| formula | space group | case | theory | remark | magnetic moment [μB per atom] | lab value |
|---|---|---|---|---|---|---|
| (110) Al1 Fe1 Ru1 Ti1 surface | F$\bar{4}$3m, cubic | 4.2 Å film | BEEF-vdW | doubtful | 0.38 | - |
| Cu3NiV4O14 | P1 | - | HSEsol | - | 0.23 | - |
| (100) Cu2 Fe1 In1 Se4 surface | I$\bar{4}$2m, tetragonal | 5.6 Å film | hybrid DFT (HSE06) | - | 0.38 | - |
| (001) Ag6 Au2 Mn1 surface | C2/m, monoclinic | 12.1 Å film | hybrid DFT (HSE06) | - | 0.53 | - |
| Nb5Cr4Fe | P4/mmm | (101) surface, 6.0 Å film | DFT (r2SCAN) | - | 0.89 | - |
| Cl4 Na1 O1 Os1 | C2/m, monoclinic | sheet, 1 layer | HSE06+D3(BJ) | doubtful | 0.20 | - |
| Fe1 Hf1 O9 Ru1 Sr3 | P3m1, trigonal | - | hybrid DFT (HSE06) | - | 0.27 | - |
| (11$\bar{2}$0) Fe5 Si1 surface | P$\bar{3}$m1, trigonal | 7.9 Å film | DFT (r2SCAN) | - | 2.10 | - |
| O11 Sr4 Ti4 | Pmm2, orthorhombic | - | DFT (PBEsol) | - | 0.07 | - |
| Cr1 F6 Ge2 | P$\bar{1}$, triclinic | - | rVV10 | - | 0.44 | - |
| UPtIn | P-62m | - | hybrid DFT (HSE06) | - | 0.74 | saturation moment per atom 0.0833 μB (Fe2P type, polycrystal, 4.2 K, spontaneous moment) |
| (110) Fe1 In1 Zr2 surface | P4/mmm, tetragonal | 11.1 Å film | DFT-LDA | - | 0.00 | - |
| (010) Fe2 Pd5 Pt2 surface | C2/m, monoclinic | 7.6 Å film | DFT (PBEsol) | - | 0.95 | - |
| Ge2 Mn3 Si1 Zr3 | P$\bar{6}$2m, hexagonal | - | DFT (PBEsol) | - | 0.69 | - |
| Mn2Hg5 | P4/mbm | - | DFT (PBEsol) | - | 1.06 | - |
| S1 Se3 Sn1 V1 | Pm, monoclinic | sheet, 1 layer | BEEF-vdW | - | 0.15 | - |
| Co4 Fe1 Ir1 | Pmmm, orthorhombic | - | DFT (r2SCAN) | not the ground state | 1.79 | - |
| (001) As1 Cr2 surface | P4/nmm, tetragonal | 12.4 Å film | DFT (PBEsol) | - | 0.42 | - |
| (11$\bar{2}$0) Fe2 Ni1 Pt1 surface | R$\bar{3}$m, rhombohedral | 6.5 Å film | DFT (PBEsol) | - | 1.73 | - |
| Ag1 Co2 Cu1 | R3m, rhombohedral | - | hybrid DFT (HSE06) | - | 0.98 | - |
| divanadium trisulfide (V$_{2}$S$_{3}$) | R$\bar{3}$c, rhombohedral | (10$\bar{1}$1) slab, 4.6 Å film | hybrid DFT (HSE06) | - | 0.40 | - |
| (10$\bar{1}$0) hexagonal Fe$_{3}$Ge surface | - | 8.8 Å film | hybrid DFT (HSE06) | - | 2.04 | - |
| Ge1 Mn3 | Pm$\bar{3}$m, cubic | - | DFT (PBEsol) | - | 1.25 | Ge1 Mn3 (D0_22, I4/mmm): saturation moment per atom 0.23 μB (298 K, composition Mn3.4Ge) |
| TiNbI6 | C2/m | - | HSE06+D3(BJ) | - | 0.12 | - |
| Co4 Ir3 | R3m, rhombohedral | - | DFT (PBEsol) | - | 0.94 | - |
| MnCo2Se6 | C2/m | sheet, 1 layer | HISS | doubtful: the cells may be in different spin or electronic states, so their differences needn't come from the stated change | 0.32 | - |
| (100) Fe5 Rh1 surface | C2/m, monoclinic | 12.9 Å film | hybrid DFT (HSE06) | - | 2.66 | - |
| Li2UTe3 | C2/m | - | SOGGA | - | 0.33 | - |
| Ti2VGe2 | P4/mbm | (100) surface, 9.8 Å film | DFT (r2SCAN) | - | 0.46 | - |
| vanadium(IV) telluride (VTe$_{2}$) | R3m, rhombohedral | sheet, 3 layers | DFT-LDA | - | 0.27 | - |
| YVO3 | Pnma | (001) surface, 5.2 Å film | hybrid DFT (HSE06) | - | 0.40 | - |
| (110) Co1 Mo2 Ti3 surface | P4/mmm, tetragonal | 8.7 Å film | DFT (r2SCAN) | doubtful | 0.13 | - |